Calculated properties

1T-SnSe2 (P-3m1), +1.5% uniaxial strain along [11-20] by revM11 => theoretical minimum direct band gap 5.859 eV [experiment: unstrained SnSe2 (CdI2 type, P-3m1): smallest direct gap = 1.62 eV (single crystal, 300 K, forbidden direct transitions, optical absorption edge)]
Sr4BiAs (Cmcm) by r2SCAN => ΔH<sub>f</sub> -0.97 eV/atom
Mo<sub>2</sub>Si<sub>3</sub>C<sub>5</sub> (R3m), under biaxial strain of +1% in the (0001) plane by r2SCAN (remark: without LO-TO splitting) => ω<sub>max</sub>(Γ) 840 cm^-1
Cu<sub>2</sub>Ti<sub>2</sub>Si<sub>2</sub>AsP (P4mm) by PBEsol => lowest optical phonon frequency at Γ (imaginary shown as negative) 110.4 cm^-1, phonon contribution to the basal-plane electrical resistivity at room temperature 23.19 μΩ·cm, c-axis resistivity due to electron-phonon scattering at room temperature 56.05 μΩ·cm, electron-phonon interaction constant lambda 0.216, electronic mean free path at room temperature 9.683 nm
Na2In2S3Se (C2), on the lattice of Ag2In2S3Se by HSE06 => mean nearest-neighbor separation 2.498 Å, average Na-site bond length (4 nearest neighbors) 2.655 Å
GaIn<sub>3</sub>Se<sub>3</sub>S (Cm) by LDA => electron effective mass m* 0.08 m₀
TiTaGe (titanium tantalum germanide) (I4/mmm) by PET-OMat-S (machine-learned potential) => lowest optical phonon frequency at Γ (imaginary shown as negative) 99.96 cm^-1
ScZrTe (P4/nmm) by MACE-MPA-0 (machine-learned potential) => elastic constant C<sub>11</sub> 90.71 GPa, elastic constant C<sub>12</sub> 102.6 GPa, elastic constant C<sub>13</sub> 59.33 GPa, elastic constant C<sub>33</sub> 141.9 GPa, elastic constant C<sub>44</sub> 25.59 GPa
L21 AlRu<sub>2</sub>Nb by r2SCAN (remark: without LO-TO splitting) => ω<sub>max</sub>(Γ) 307 cm^-1
AgAl3 (C2/c), on the lattice of CuAl3 by AM05 => theoretical band gap 0.00 eV
rubidium potassium phosphide (RbK2P) (Fm-3m) by PBEsol (remark: doubtful) => static dielectric constant ε<sub>0</sub> 19.3
ordered Sn<sub>0.25</sub>Ge<sub>0.75</sub> (Cm) by HSE06 => theoretical band gap 0.00 eV
BeCdHg<sub>3</sub>S<sub>5</sub> (beryllium cadmium mercury sulfide) (R3m) by r2SCAN => atomic volume 23.5 Å³ per atom
TiNbGaAl (Pmmm) by rMS-RPBEl => ΔH<sub>f</sub> -0.42 eV/atom
TiPd4 (I4/m) by HSE06 => average DOS within approximately ±0.4 eV of the Fermi level 0.628 states/eV per atom
CsBa<sub>2</sub>TaO<sub>5</sub> (cesium barium tantalum oxide) (Immm) by PBEsol => K<sub>0</sub> 89 GPa
CaHgBr2 (R-3m) by PBEsol => atomic volume 35.0 Å³ per atom
ditantalum pentoxide (Cmmm), under biaxial strain of +2% in the (001) plane by HSE06 => theoretical band gap 3.58 eV [experiment: unstrained Ta2O5 (phase not stated): band gap = 3.9 eV]
Hf-Zn-In compound Hf<sub>3</sub>Zn<sub>2</sub>In (P4/mmm), uniaxially strained by +1% along [001], zero transverse strain by r2SCAN => mean nearest-neighbor separation 2.901 Å, min. In–1NN distance 3.039 Å, longest In bond length in the first coordination shell 3.190 Å
Lu<sub>2</sub>AsBi (R-3m) by HSE06 => elastic constant C<sub>33</sub> 123.4 GPa, elastic constant C<sub>44</sub> 60.60 GPa, polycrystalline Poisson's ratio ν (Hill average) 0.225, longitudinal acoustic velocity (polycrystalline average) 3.653 km s⁻¹, transverse sound velocity v<sub>t</sub> of the polycrystalline aggregate 2.175 km s⁻¹, Debye temperature from elastic constants 240.8 K
SrRuO3 (I4/mcm) by HSE06 => net magnetization 0.40 μB per atom [experiment: SrRuO3 (perovskite): saturation moment per atom = 0.32 μB (approximate, ground state)]
W-Pd-In compound WPd<sub>3</sub>In<sub>2</sub> (P4/mmm) by PBEsol => K<sub>0</sub> 174 GPa
YAu2Zn3 (P6/mmm) by r²SCAN+rVV10 => average DOS within approximately ±0.2 eV of the Fermi level 0.377 states/eV per atom
InBi<sub>2</sub>Te<sub>4</sub>Cl (C2/m) by PBEsol => Te–neighbour distance averaged over the 3 closest atoms 2.989 Å
chalcopyrite AISe (I-42d), uniaxial [110] strain of -4.5% by PBEsol => theoretical band gap 0.00 eV [experiment: unstrained AgInSe2 (I-42d): band gap = 1.2 eV]
V-Ir compound V<sub>4</sub>Ir (C2/m) by LDA => average DOS within approximately ±0.2 eV of the Fermi level 0.729 states/eV per atom
hexagonal ZrO (P-62m) by LAK => average DOS within approximately ±0.4 eV of the Fermi level 0.040 states/eV per atom
Ta<sub>2</sub>Hf<sub>2</sub>C<sub>3</sub>N (Pmmm) by PET-OMAD-S (machine-learned potential) (remark: without LO-TO splitting) => ω<sub>max</sub>(Γ) 688 cm^-1
Pd2AuSn2 (P3m1), at 3 GPa by PBEsol (remark: without LO-TO splitting) => ω<sub>max</sub>(Γ) 217 cm^-1
SnAg<sub>2</sub>BaS<sub>2</sub>Se<sub>2</sub> (C2), under biaxial strain of +2% in the (001) plane, other dimensions fixed by PBEsol => lowest optical phonon frequency at Γ (imaginary shown as negative) 31.70 cm^-1
Mg<sub>3</sub>InN (magnesium indium nitride) (Pm-3m) by LDA => polycrystalline Poisson's ratio ν (Hill average) 0.230, longitudinal acoustic velocity (polycrystalline average) 6.000 km s⁻¹, transverse sound velocity v<sub>t</sub> of the polycrystalline aggregate 3.552 km s⁻¹, Debye temperature from elastic constants 462.6 K
Ca<sub>4</sub>TeSeF<sub>4</sub> (Cmmm), under biaxial strain of +3% in the (001) plane by HSE06 => longest F bond length in the first coordination shell 2.366 Å, ε<sub>⊥</sub> (normal to the (001) plane) -2.267 %